[PBEsol] La2LuScO6 in P3m1 (remark: doubtful: the cell and its end members may not have kept one structure): energy of mixing from LaLuO3 and LaScO3 in the P3m1 structure = 3.013 meV/atom
[PET-OMAD-S (machine-learned potential)] NbMoAlC in P-6m2: elastic constant C44 = 133.7 GPa, Poisson's ratio (Hill average) = 0.243
[PBE] Au3Ag2(001) slab in Immm, t_film = 14.3 Å: density of states within about 0.2 eV of the Fermi level = 0.256 states/eV per atom
[r2SCAN] CuSnO2 in P4mm: density of states within about 0.2 eV of the Fermi level = 0.268 states/eV per atom, mean Fermi velocity = 4.677 10⁵ m/s
[PBEsol] InN(10-10) slab, t_film = 9.2 Å: electron affinity = 4.84 eV; vs expt.: InN (P63mc): electron affinity 5.8 eV
[PBEsol] ordered Ge0.5Sn0.5O2(010) slab in Cmmm, t_film = 13.1 Å: surface energy = 1.11 J/m²
[RPBE] tetragonal MoO2 (remark: doubtful: the run may have ended in a false, metastable or unconverged electronic or spin state): density of states within about 0.2 eV of the Fermi level = 1.201 states/eV per atom, largest spin moment on one atom = 0.005 μB
[MACE-MPA-0 (machine-learned potential)] Si2CGe in P3m1 (remark: doubtful: it relaxed to a cell whose proportions differ from the given one's by over 8%): formation energy = 0.26 eV per atom
[PBE0] ordered Hf0.5Zr0.5O2 in I-4m2: calculated band gap = 6.46 eV
[PBEsol] orthorhombic MoGe2(001) slab, t_film = 8.5 Å: work function = 4.04 eV
[r2SCAN] LaOs2Si2(100) slab in I4/mmm, t_film = 6.3 Å: density of states within about 0.2 eV of the Fermi level = 0.739 states/eV per atom
[PBEsol] ordered As2Se0.5S2.5, two-dimensional structure (remark: doubtful: it includes the strain energy of another functional's geometry): energy of mixing from As2Se3 and As2S3 as such sheets = -7.332 meV/atom